First-principles data

A hydrogen interstitial defect in a-Hf₁₆.₆₇Si₁₆.₆₇O₆₆.₆₇ was studied in HSE (remark: this method missed its lab check; a learned potential made the glass; only 2 of 12 sites gave a value), where its standard deviation over sites of the vertical charge transition level above the VBM, charge 0 to -1 equals 0.68 eV.